Simulation summary

| crystal | system | theory | remark | mean length of the bonds involved in the stretch [Å] | bond-parallel Cartesian force constant k∥ between the two bonded atoms [eV/Å²] |
|---|---|---|---|---|---|
| α-cristobalite SiO2(101) with 4.9 single silanols per nm² | band of the Si-O stretch of O bonded to Mg and Si (one mode per cell) at the reacting site after the step Mg-O-H* + Hf(NMe2)4 → Mg-O-Hf(NMe2)3* + HNMe2 (earlier: MgCp2 binds at O-H and loses Cp as CpH, then H2O replaces the grafted group's Cp with OH, releasing CpH), 1.6 nm² cell | r2SCAN+rVV10 | the product may have lower forms | 1.571 | 36.5 |